Computed values

Task: estimate the DFT-PBEsol result for Rb3LiGe4 in Pnma, #62 (remark: doubtful).
Answer: directionally averaged hole effective mass (harmonic mean) 0.649 mₑ